Computed values

Ba₃PbBr₄F₄ [P4mm, no. 99]; r²SCAN+rVV10; electron mass (in the ab plane): 0.64 m_e; electron mass (along c): 1.9 m_e
Tl₂MnPdBr₆ [C2/m, no. 12]; r²SCAN+U+rVV10; distance to the next valence band of its spin: 0.11 eV
Sc₈Fe₂Al [C2/m, no. 12]; r2SCAN; states at the Fermi level per eV per atom of its element (Sc 3d): 0.62; states at the Fermi level per eV per atom of its element (Fe 3d): 0.42; states at the Fermi level per eV per atom of its element (Al 3p): 0.17
La₄Sb₃O₄ [Amm2, no. 38]; r2SCAN; elastic constant (C11): 158 GPa; elastic constant (C12): 47.4 GPa; elastic constant (C13): 39.7 GPa; elastic constant (C22): 120 GPa; elastic constant (C23): 53.6 GPa; elastic constant (C33): 96.1 GPa